Computed values

| Formula | Symmetry | System | Theory | Result |
|---|---|---|---|---|
| Al2Sb2Sr | R-3m | temperature: 300, grain: 50 | Boltzmann equation in PET-MAD, on a structure that the potential relaxed and DFT didn't | κ_C/(κ_P + κ_C) at 300 K (phonon BTE, ML potential) 1 %; 4-phonon scattering normalised by total scattering for heat-transporting modes at 300 K (phonon Boltzmann equation, MLFF) 14 %; Λ_50 at 300 K (phonon BTE, MLIP) 36.5 nm; κ_l,avg (grain size 50 nm, 300 K, MLIP-BTE) 4.41 W/(m K) |
| Au4Cs6H18Pd | I4/mmm | - | r²SCAN+rVV10 | total magnetic moment per atom 0.00 μ_B/atom |